## FeLa3O (space group Pm-3m)
PBEsol+SOC results
theoretical electronic band gap: 0.00 eV

## TaGa2SbO8 (space group Cmmm)
HSE06 results
theoretical electronic band gap: 3.49 eV

## GaAu2LuS4 (space group I-4)
HSE06 results
theoretical electronic band gap: 1.74 eV

## HgP2 (space group Pna21)
HSE06 results
theoretical electronic band gap: 1.93 eV